CeMg (Pm-3m), +2.4% uniaxial strain along [001], other dimensions held by DFT (PBEsol) => average band velocity magnitude at E$_{F}$ 0.881 10⁵ m/s, strain energy 2.615 meV per atom, uniaxial stress (+ tensile, − compressive) 1.098 GPa
Cu$_{3}$Al (Pmm2) by WC (remark: doubtful) => average band velocity magnitude at E$_{F}$ 9.211 10⁵ m/s
silver by MS2 => average band velocity magnitude at E$_{F}$ 14.24 10⁵ m/s
AuCu3-type YSn3 (Pm-3m) by DFT-LDA => average band velocity magnitude at E$_{F}$ 7.050 10⁵ m/s
selenium (Pm$\bar{3}$m), +3.6% equibiaxial strain in (001), other strain components zero by DFT-LDA (remark: doubtful) => average band velocity magnitude at E$_{F}$ 14.82 10⁵ m/s
InSbPAs (Pmm2) by SCAN (remark: doubtful) => average band velocity magnitude at E$_{F}$ 9.906 10⁵ m/s
RuCo (Cmcm) by optB88-vdW (remark: doubtful) => average band velocity magnitude at E$_{F}$ 2.465 10⁵ m/s
copper(II) bromide (P4/mmm) by DFT-LDA => average band velocity magnitude at E$_{F}$ 4.628 10⁵ m/s
AuPd (R$\bar{3}$m) by r2SCAN meta-GGA => average band velocity magnitude at E$_{F}$ 5.479 10⁵ m/s
Pb$_{3}$In (Fm$\bar{3}$m) by DFT (PBE) (remark: doubtful) => average band velocity magnitude at E$_{F}$ 8.888 10⁵ m/s
Al$_{2}$Sn (I4/mmm), constrained to the GaAl$_{2}$ lattice by LAK (remark: doubtful) => average band velocity magnitude at E$_{F}$ 13.65 10⁵ m/s
SnMgLi$_{2}$ (P4/mmm) by DFT (PBEsol) (remark: doubtful) => average band velocity magnitude at E$_{F}$ 9.737 10⁵ m/s
HfN (P-6m2) by revPBE (remark: doubtful) => average band velocity magnitude at E$_{F}$ 3.482 10⁵ m/s
rock-salt silver fluoride, -1% (110) biaxial strain by DFT (PBE) => average band velocity magnitude at E$_{F}$ 2.136 10⁵ m/s
ZrN (P63/mmc), +1.5% uniaxial strain along [11-20] by AM05 (remark: doubtful) => average band velocity magnitude at E$_{F}$ 4.758 10⁵ m/s
rock-salt iron mononitride by DFT (PBE) (remark: not the ground state) => average band velocity magnitude at E$_{F}$ 2.812 10⁵ m/s, spin polarization near the Fermi level -49.72 %
hexagonal close-packed rhenium by r2SCAN meta-GGA (remark: doubtful) => average band velocity magnitude at E$_{F}$ 5.236 10⁵ m/s
In$_{2}$CO (P4/mmm), -2% (001) biaxial strain by PBE+D4 => average band velocity magnitude at E$_{F}$ 8.339 10⁵ m/s
L11 silver antimony telluride by PBEsol+SOC (remark: doubtful) => average band velocity magnitude at E$_{F}$ 6.318 10⁵ m/s
NaCl-type tin antimonide by DFT (PBE) => average band velocity magnitude at E$_{F}$ 12.75 10⁵ m/s, modulus of rigidity (Hill average) 25.89 GPa, Hill Young's modulus E$_{H}$ 66.52 GPa, elastic stiffness c11 119.4 GPa, elastic stiffness c12 17.57 GPa, elastic stiffness c44 15.86 GPa
AlCuNiRu (P4mm) by DFT (PBE) (remark: doubtful) => average band velocity magnitude at E$_{F}$ 2.838 10⁵ m/s
NiPdCoFe (Pmmm) by r2SCAN meta-GGA (remark: doubtful) => average band velocity magnitude at E$_{F}$ 5.167 10⁵ m/s
Ta2CuAl (Pmmm) by WC (remark: doubtful) => average band velocity magnitude at E$_{F}$ 3.657 10⁵ m/s
Ni$_{2}$NH (P$\bar{4}$m2), under 4 GPa pressure by r2SCAN meta-GGA => average band velocity magnitude at E$_{F}$ 1.784 10⁵ m/s